Simulation summary

Re(101̄1) surface (No. 194) (16.8 Å slab, cut between atomic planes 1.75 Å apart, reconstructed in a cell of 5.24 × 5.51 Å at 105°, for the Re atom 2.05 Å below the outermost atom) was studied in r²SCAN (remark: in r2SCAN the structure is unstable, or nearly so, even before it's strained), where its QTAIM atomic charge equals 0.05 e and its nearest-neighbor Re-Re distance equals 2.638 Å. Within r²SCAN, CuAu(110) surface (No. 123) (L10 structure, 17.1 Å slab, with a stepped cut in a cell of 2.84 × 7.18 Å, for the Cu atom 2.45 Å below the outermost atom) is found to have a QTAIM atomic charge of 0.34 e and a shortest Cu-Au interatomic distance of 2.653 Å.